We ran HSE12s on the orthorhombic TaNbW6(010) surface (Imm2) (11.2 Å thick film) and found that its density of states N(E) averaged over approximately EF ± 0.2 eV is 0.467 states/eV per atom.
We ran DFT (LDA) on trigonal YCu3P2 (P-3m1) and found that its density of states N(E) averaged over approximately EF ± 0.2 eV is 0.086 states/eV per atom.